Formula; Symmetry; System; Functional; Surface energy [J/m2]
(100) CuAuSn surface; I4/mmm, no. 139; 8.2 Å thin film; r²SCAN; 0.86